- TaWS4, 2D slab, isotropic in-plane strain of +3%: DFT (PBEsol) D(E) averaged from about 0.2 eV below to about 0.2 eV above EF 0.367 states/eV per atom, strain energy 28.09 meV per atom, mean normal membrane stress (tension positive) 4.637 N/m
- LiAgF2 (space group R-3m, #166): SevenNet-0 (machine-learned potential) elastic modulus C44 0.39 GPa, VRH Poisson's ratio 0.396